LAK on r²SCAN geometries predicts that a Zn atom (bonded to 4 O; 3.24 Å from the defect) at an O vacancy holding one H (charge +1; as H on metal; the missing O was bonded to 2 In and 2 Zn; nearest metals Zn at 2.0 Å, Zn at 2.0 Å, In at 2.1 Å, Zn at 3.2 Å and Ga at 3.3 Å) in InGaZnO4 quenched into the amorphous state at 270 K ps⁻¹ (remark: such values missed their lab check; a learned potential made the glass; includes a lasting rearrangement of the glass) has a ⁶⁷Zn NMR quadrupolar coupling parameter C_Q of 13.4 MHz.

r²SCAN with semicore states gives a Zn atom (bonded to 4 O at 1.97 to 2.06 Å) in amorphous oxide of Ga and Zn in the atomic ratio 1:2 (sample 2, generated by quenching, no defect introduced) (remark: such values missed their lab check; a learned potential made the glass) a ⁶⁷Zn NMR quadrupolar coupling parameter C_Q of 17.3 MHz.

HSE06 on r²SCAN geometries predicts that a Zn atom (bonded to 4 O; 3.55 Å from the defect) at an O vacancy (charge 0; the missing O was bonded to 2 In and 2 Zn; nearest metals Zn at 1.7 Å, In at 1.8 Å, In at 2.1 Å, Zn at 2.9 Å and Zn at 3.5 Å) in amorphous In-Zn oxide (In:Zn = 1:2) (remark: such values missed their lab check; a learned potential made the glass; it may ionize in a larger cell) has a ⁶⁷Zn NMR quadrupolar coupling parameter C_Q of 27.7 MHz.

r2SCAN predicts that a Zn atom (bonded to 5 O at 1.94 to 2.46 Å) in amorphous In-Ga-Zn oxide (In:Ga:Zn = 1:1:4) (defect-free, quenched sample 4) (remark: such values missed their lab check; a learned potential made the glass) has a ⁶⁷Zn NMR quadrupolar coupling parameter C_Q of -23.4 MHz and an asymmetry η_Q of the quadrupole coupling tensor of 0.69.

LAK on r²SCAN geometries predicts that a Zn atom (bonded to 4 O; to 5 O without the defect; 3.66 Å from the defect) at interstitial H (charge +1; as a hydroxyl; nearest metals Zn at 2.3 Å, In at 2.3 Å, Zn at 2.4 Å, Ga at 2.7 Å and Zn at 3.0 Å) in amorphous In-Ga-Zn oxide (In:Ga:Zn = 2:1:3) (remark: such values missed their lab check; a learned potential made the glass) has a ⁶⁷Zn NMR quadrupolar coupling parameter C_Q of -19.3 MHz.

LAK on r²SCAN geometries predicts that a Zn atom (bonded to 4 O; 3.95 Å from the defect) at an O vacancy (charge 0; the missing O was bonded to 2 In, 1 Ga and 1 Zn; nearest metals Ga at 1.6 Å, In at 1.8 Å, Zn at 2.3 Å, In at 2.7 Å and In at 3.5 Å) in amorphous In-Ga-Zn oxide (In:Ga:Zn = 5:1:6) (remark: such values missed their lab check; a learned potential made the glass) has a ⁶⁷Zn NMR quadrupolar coupling parameter C_Q of -21.0 MHz.

r2SCAN gives a Zn atom (bonded to 4 O at 1.94 to 2.04 Å) in amorphous oxide of Ga and Zn in the atomic ratio 1:5 (sample 1, generated by quenching, no defect introduced) (remark: such values missed their lab check; a learned potential made the glass) a ⁶⁷Zn NMR quadrupolar coupling parameter C_Q of 12.8 MHz and an asymmetry η_Q of the quadrupole coupling tensor of 0.84.

r²SCAN with semicore states predicts that a Zn atom (bonded to 4 O at 1.86 to 2.19 Å) in amorphous oxide with a metal composition of In:Ga:Zn = 3:1:2 (sample 7, generated by quenching, no defect introduced) (remark: such values missed their lab check; a learned potential made the glass) has a ⁶⁷Zn NMR quadrupolar coupling parameter C_Q of -33.7 MHz.

HSE06 on r²SCAN geometries gives a Zn atom (bonded to 4 O at 1.93 to 2.05 Å) in amorphous oxide of Ga and Zn in the atomic ratio 2:1 (sample 1, generated by quenching, no defect introduced) (remark: such values missed their lab check; a learned potential made the glass) a ⁶⁷Zn NMR quadrupolar coupling parameter C_Q of -26.2 MHz.

HSE06 on r²SCAN geometries gives a Zn atom (bonded to 4 O; 3.19 Å from the defect) at an O vacancy holding two H (charge 0; as two H on metals; the missing O was bonded to 2 In and 2 Zn; nearest metals Zn at 1.8 Å, In at 2.2 Å, In at 2.4 Å, Zn at 3.0 Å and Ga at 3.4 Å) in amorphous oxide with a metal composition of In:Ga:Zn = 1:1:2 (remark: such values missed their lab check; a learned potential made the glass) a ⁶⁷Zn NMR quadrupolar coupling parameter C_Q of -16.7 MHz.

LAK on r²SCAN geometries predicts that a Zn atom (bonded to 4 O; to 5 O without the defect; 2.22 Å from the defect) at an O vacancy (charge 0; the missing O was bonded to 2 In, 1 Ga and 1 Zn; nearest metals Ga at 1.7 Å, In at 2.0 Å, In at 2.2 Å, Zn at 2.2 Å and Zn at 3.1 Å) in amorphous oxide with a metal composition of In:Ga:Zn = 2:1:1 (remark: such values missed their lab check; a learned potential made the glass; it may ionize in a larger cell) has a ⁶⁷Zn NMR quadrupolar coupling parameter C_Q of 19.5 MHz.

r2SCAN gives a Zn atom (bonded to 4 O; 3.75 Å from the defect) at an O vacancy (charge 0; the missing O was bonded to 1 In and 3 Zn; nearest metals In at 1.7 Å, Zn at 1.7 Å, Zn at 1.7 Å, Zn at 2.6 Å and Zn at 3.3 Å) in amorphous oxide of In and Zn in the atomic ratio 1:1 (remark: such values missed their lab check; a learned potential made the glass) a ⁶⁷Zn NMR quadrupolar coupling parameter C_Q of -18.8 MHz and an asymmetry η_Q of the quadrupole coupling tensor of 0.64.

LAK on r²SCAN geometries predicts that a Zn atom (bonded to 4 O at 1.87 to 2.08 Å) in amorphous In-Ga-Zn oxide (In:Ga:Zn = 1:3:6) (defect-free, quenched sample 1) (remark: such values missed their lab check; a learned potential made the glass; the sign means little, as η is near 1) has a ⁶⁷Zn NMR quadrupolar coupling parameter C_Q of 25.2 MHz.

LAK on r²SCAN geometries gives a Zn atom (bonded to 4 O; 3.43 Å from the defect) at an O vacancy holding one H (charge -1; as H on metal; the missing O was bonded to 3 In; nearest metals In at 2.1 Å, In at 2.1 Å, In at 2.3 Å, In at 3.5 Å and Zn at 3.5 Å) in amorphous oxide of In and Zn in the atomic ratio 1:5 (remark: such values missed their lab check; a learned potential made the glass; it may ionize in a larger cell; metals trap two of the electrons, and in HSE06 such forms are almost never as stable as charge +1) a ⁶⁷Zn NMR quadrupolar coupling parameter C_Q of 29.7 MHz.